Computed values

* L12 TaRh3 (Pm-3m): r2SCAN average on-site force constant of Ta 172 N/m, average on-site force constant of Rh 207 N/m
* Zr2Pt2AlSb (I-42d): r2SCAN average on-site force constant of Zr 204 N/m, average on-site force constant of Pt 180 N/m, average on-site force constant of Al 118 N/m, average on-site force constant of Sb 162 N/m
* Mo3O8ScZn (Cc): r2SCAN+U average on-site force constant of Zn 149 N/m, average on-site force constant of Sc 213 N/m, average on-site force constant of Mo 405 N/m, average on-site force constant of O 208 N/m
* spinel CdCr2Se4 (Fd-3m): r2SCAN average on-site force constant of Cd 93 N/m, average on-site force constant of Cr 164 N/m, average on-site force constant of Se 133 N/m
* CuFS2 (C222_1): r2SCAN+rVV10 average on-site force constant of Cu 137 N/m, average on-site force constant of S 199 N/m, average on-site force constant of F 86 N/m
* KPS4Sn (P2_1/c): r2SCAN average on-site force constant of K 19 N/m, average on-site force constant of Sn 70 N/m, average on-site force constant of P 365 N/m, average on-site force constant of S 134 N/m
* Zr3Fe2Si3 (Cmcm): r2SCAN average on-site force constant of Zr 165 N/m, average on-site force constant of Fe 169 N/m, average on-site force constant of Si 183 N/m
* BaF10Ti2 (C2/c): r2SCAN average on-site force constant of Ba 87 N/m, average on-site force constant of Ti 474 N/m, average on-site force constant of F 141 N/m
* ABW-type AlCsO4Si: r2SCAN average on-site force constant of Cs 31 N/m, average on-site force constant of Al 483 N/m, average on-site force constant of Si 773 N/m, average on-site force constant of O 342 N/m
* Li3LaTe3 (R-3): r2SCAN+rVV10 average on-site force constant of Li 33 N/m, average on-site force constant of La 100 N/m, average on-site force constant of Te 72 N/m
* BeIn2S4 (I-42m): r2SCAN average on-site force constant of Be 128 N/m, average on-site force constant of In 163 N/m, average on-site force constant of S 143 N/m
* Al2Se2Te2Zn (C2): r2SCAN+rVV10 average on-site force constant of Zn 85 N/m, average on-site force constant of Al 155 N/m, average on-site force constant of Te 126 N/m, average on-site force constant of Se 125 N/m